Computed values

PBE0-D3(BJ)//ωB97X-D3(BJ) gives the gas-phase dissociative ionization e⁻ + Si(NMe2)2(OH) → Si(NMe2)(OH)⁺ + NMe2 + 2 e⁻ (remark: not checked against measurements) a thermochemical threshold energy at 0 K of 10.02 eV.